Computed values

PdF₂ (palladium difluoride) in No. 61 by DFT (r2SCAN) → density-of-states mass m_d* for holes 4.1 m_e, effective density of states in the valence band at 300 K 2.1e+20 per cm³, energy offset between the first and second valence bands 0.00 eV
RhSeBr in No. 12 by r²SCAN+rVV10 → density-of-states mass m_d* for holes 2.4 m_e, effective density of states in the valence band at 300 K 9.3e+19 per cm³, energy offset between the first and second valence bands 0.20 eV
ZnBrF in No. 14 by r²SCAN+rVV10 → density-of-states mass m_d* for holes 6.8 m_e, effective density of states in the valence band at 300 K 4.4e+20 per cm³, energy offset between the first and second valence bands 0.00 eV
PdTeO3 in P21/m by r²SCAN+rVV10 → density-of-states mass m_d* for holes 2.0 m_e, effective density of states in the valence band at 300 K 7.1e+19 per cm³, energy offset between the first and second valence bands 0.63 eV